We ran DFT (r2SCAN) on Ba$_3$Zn$_3$N$_4$ (P$\bar{1}$) and found that its computed smallest direct gap is 0.94 eV. When tetragonal Mn2FeGa (I-4m2) is calculated with DFT (r2SCAN), the formation energy from the elements is -0.12 eV/atom. When Zn$_2$MoTc$_2$N$_6$ (Cm) is calculated with DFT (r2SCAN), the formation energy from the elements is -0.23 eV/atom. We ran r²SCAN+rVV10 on the (013) InGaSnGe$_2$Te surface (Pmma) and found that its surface energy per unit area is 0.75 J/m2. When Fe$_8$Ti$_3$O$_{18}$ (Cm) is calculated with r²SCAN+U, the formation energy from the elements is -2.10 eV/atom. When AgBI$_4$ (I$\bar{4}$) is calculated with derived from r²SCAN and from the RPA on the volume (on r²SCAN's orbitals), the decrease in size with the random phase approximation is 5.1 %. When BiRuO$_3$F (Cc) is calculated with DFT (r2SCAN) (remark: not an altermagnet), the current spin polarization P (maximized over direction) is 0.00 %, the largest altermagnetic band splitting is 0.00 eV and the average altermagnetic spin splitting is 0.000 eV. When Ba$_4$CuAlSb$_4$ (I222) is calculated with HSE06 with spin-orbit coupling, the offset of the lowest direct bandgap above the fundamental bandgap (HSE06 hybrid functional with spin–orbit interaction) is 0.19 eV and the decrease in the HSE06 bandgap on including SOC is 0.20 eV. We ran DFT (r2SCAN) on AlHfVO$_6$ (Pc) and found that its computed bandgap energy is 2.06 eV. We ran DFT (r2SCAN) on Sr$_8$Ni$_4$O$_{15}$ (C2/m) and found that its mass density is 5.51 g/cc, its E$_{hull}$ (compound itself excluded from the hull) is 24 meV per atom, its cohesive energy is 5.06 eV/atom and its Fermi-level density of states is 0.17 per eV per atom. We ran r²SCAN+D4 on Ge$_2$Sb$_2$Po$_5$ (P$\bar{3}$m1) and found that its shear modulus G is 25 GPa and its elastic modulus is 63 GPa. We ran DFT (r2SCAN) on ScHfPt$_6$ (Fm$\bar{3}$m) and found that its computed bandgap energy is 0.00 eV.